Q: What does r2SCAN meta-GGA give for LaMg₁₆Al₁₂ in I4̄3m?
A: The ε′(633 nm) is -30 and the imaginary permittivity ε″ at 633 nm is 28.

Task: estimate the r2SCAN meta-GGA result for LaNb₆Sn₆ in P6/mmm.
Answer: ε′(633 nm) 2.5 and imaginary permittivity ε″ at 633 nm 19

Q: What does r2SCAN+rVV10 give for MgGaBi₂ in P4/mmm?
A: The ε′(633 nm) is -9.4 and the imaginary permittivity ε″ at 633 nm is 20.

Task: estimate the r2SCAN meta-GGA result for Mg₅Rh₆Ge in Immm.
Answer: ε′(633 nm) -4.8 and imaginary permittivity ε″ at 633 nm 16

Q: What does r2SCAN meta-GGA give for VFe₆Sn in P4/mmm?
A: The ε′(633 nm) is 1.8 and the imaginary permittivity ε″ at 633 nm is 22.

Q: What does r2SCAN meta-GGA give for MgZrAl₂ in P4/mmm?
A: The ε′(633 nm) is 7.0 and the imaginary permittivity ε″ at 633 nm is 24.

Q: What does r2SCAN meta-GGA give for Ti₄VRh₃ in I4/mmm?
A: The ε′(633 nm) is -12 and the imaginary permittivity ε″ at 633 nm is 36.

Q: What does r2SCAN meta-GGA give for CoIr3 in Pm-3m?
A: The ε′(633 nm) is -27 and the imaginary permittivity ε″ at 633 nm is 37.

Q: What does r2SCAN meta-GGA give for ordered YHf₀.₅Zr₀.₅As₂ in P2/m?
A: The ε′(633 nm) is 6.4 and the imaginary permittivity ε″ at 633 nm is 8.0.

Task: estimate the r2SCAN meta-GGA result for ZrNi₂Ga₂ in P4/nmm.
Answer: ε′(633 nm) -1.9 and imaginary permittivity ε″ at 633 nm 15

Task: estimate the r2SCAN meta-GGA result for ScHf₂Rh₃ in P4/mmm.
Answer: ε′(633 nm) -3.5 and imaginary permittivity ε″ at 633 nm 11

Task: estimate the r2SCAN+rVV10 result for PdI₂Br in Pmmn.
Answer: ε′(633 nm) -3.2 and imaginary permittivity ε″ at 633 nm 5.8

Task: estimate the r2SCAN meta-GGA result for YZn4Ga3 in P4/mmm.
Answer: ε′(633 nm) 7.2 and imaginary permittivity ε″ at 633 nm 20

Q: What does r2SCAN meta-GGA give for Ca5MgAu6 in Immm?
A: The ε′(633 nm) is -7.1 and the imaginary permittivity ε″ at 633 nm is 6.6.

Task: estimate the r2SCAN meta-GGA result for SrCuGa₂Si in Imm2.
Answer: ε′(633 nm) 6.4 and imaginary permittivity ε″ at 633 nm 18

Task: estimate the r2SCAN meta-GGA result for Sc2Rh4ZnIn in P4/mmm.
Answer: ε′(633 nm) -5.1 and imaginary permittivity ε″ at 633 nm 16

Q: What does r2SCAN meta-GGA give for Sc₂Mg₂Ru in I4/mmm?
A: The ε′(633 nm) is -5.3 and the imaginary permittivity ε″ at 633 nm is 20.

Task: estimate the r2SCAN meta-GGA result for CaRh₄B in P6/mmm.
Answer: ε′(633 nm) -9.9 and imaginary permittivity ε″ at 633 nm 23

Task: estimate the r2SCAN meta-GGA result for La₂NiPdCu in P2₁/m.
Answer: ε′(633 nm) -0.13 and imaginary permittivity ε″ at 633 nm 18

Task: estimate the r2SCAN meta-GGA result for LaNi₂Cu in R3m.
Answer: ε′(633 nm) 1.6 and imaginary permittivity ε″ at 633 nm 19

Q: What does r2SCAN meta-GGA give for MoGa₅ in R3̄c?
A: The ε′(633 nm) is 13 and the imaginary permittivity ε″ at 633 nm is 26.

Q: What does r2SCAN meta-GGA give for Sr₃Zn₄ in Immm?
A: The ε′(633 nm) is -11 and the imaginary permittivity ε″ at 633 nm is 8.1.

Task: estimate the r2SCAN meta-GGA result for Sc₆IrPt₅ in Cmmm.
Answer: ε′(633 nm) -7.5 and imaginary permittivity ε″ at 633 nm 7.7

Task: estimate the r2SCAN meta-GGA result for orthorhombic palladium monogermanide.
Answer: ε′(633 nm) 2.0 and imaginary permittivity ε″ at 633 nm 23